{"compound": "bare Ru(0001) surface", "system": "reaction Ru(tmm)(CO)3 → Ru(tmm)(CO)2* + CO* (Ru(tmm)(CO)3 = tricarbonyl(trimethylenemethane)ruthenium) at a full inhibitor layer of trimethylamine (bound by NMe3 → C3H8N* + ½ H2; 3.2 per nm²), 1.57 nm² supercell, gas pressure 10 Pa", "method": "transition-state theory on optB88-vdW//r2SCAN+rVV10", "remark": "not checked against measurements; from a constrained structure, not a true saddle; other bonds change too; the inhibitors move aside, over an unknown barrier; the top may be a constrained point on the way into the layer; with estimated vibrations", "lg(k/s⁻¹) for the reaction starting from the adsorbed state, 250 °C": -0.7}
{"compound": "H₂O adsorbate on non-crystalline Al₂O₃ with an areal density of 7.2 OH groups per nm²", "system": "molecular adsorption, coverage 0.90 nm⁻²", "method": "RPA+rSE@PBEsol//r2SCAN+rVV10", "remark": "not checked against measurements; one small patch, and a learned potential made the glass; the surface is metastable, as it has a lower form", "adsorption energy E_ads (negative = exothermic) [eV]": -0.92}